Computed values

KLi2FeO3 (space group Cmcm) was studied in r2SCAN+U, where its net moment per magnetic atom with spins free to turn equals 0.00 μB.

Fe9O10 (space group P-1) was studied in r2SCAN+U, where its net moment per magnetic atom with spins free to turn equals 0.00 μB.

Within r2SCAN+U, Fe11O12 (space group P-1) is found to have a net moment per magnetic atom with spins free to turn of 0.00 μB.

Within r2SCAN+U, LiMo2O4 (space group Imma) is found to have a net moment per magnetic atom with spins free to turn of 0.00 μB.